Calculated properties

According to ωB97X-D3(BJ), the exit-channel complex of the gas-phase AlHF2 + SiH4 → AlH2F + SiH3F ligand exchange (singlet spin state) has an interatomic distance R(Al-F) for the bond cleaved during the reaction of 1.99 Å, a Mayer bond index of the Al-F bond that the reaction cleaves of 0.34, an interatomic distance R(Si-H) for the bond cleaved during the reaction of 4.06 Å, a Mayer bond index of the Si-H bond that the reaction cleaves of 0.00, an Al–H distance (bond formed in the reaction) of 1.58 Å and an aluminum-hydrogen bond order from Mayer analysis for the bond that the reaction forms of 0.96.